First-principles data

Within DFT-PBEsol, the (100) surface of Ga3PAs2 (Pmn21) (4.0 Å film) is found to have a specific surface energy of 0.60 J/m^2.
The (11-20) facet of WZ InP (thickness t = 8.4 Å) was studied in MACE-MPA-0 (machine-learned potential), where its specific surface energy equals 0.51 J/m^2. When InP (F-43m) is measured, the surface energy is 0.86 J/m² ((110) face, fracture surface energy).
Within DFT-r2SCAN, the (100) surface of HfCoNiSi2 (I-4m2) (3.7 Å film) (remark: doubtful: the cells may differ in a second way, such as a distortion that only some of them made, so their differences needn't come from the stated change) is found to have a specific surface energy of 2.29 J/m^2.
Within DFT (LDA), the (101) facet of theta-Al2Cu (I4/mcm) (thickness t = 7.6 Å) (remark: doubtful: it includes the strain energy of another functional's geometry) is found to have a specific surface energy of 1.36 J/m^2.
The (010) facet of Ca2SnO4 (Pbam) (thickness t = 4.8 Å) was studied in PBE+D3(BJ) (remark: doubtful: it includes the strain energy of another functional's geometry), where its specific surface energy equals 1.67 J/m^2.
The (0001) facet of hexagonal Rb3As (thickness t = 21.8 Å) was studied in DFT-PBE, where its specific surface energy equals 0.17 J/m^2.
Within DFT-PBE, the (101) facet of CdIn2Se4 (I-42m) (thickness t = 10.4 Å) (remark: doubtful: it includes the strain energy of another functional's geometry) is found to have a specific surface energy of 0.47 J/m^2.
The (101) facet of WMoSi4 (P4/mmm) (thickness t = 11.9 Å) was studied in DFT-PBEsol, where its specific surface energy equals 2.49 J/m^2.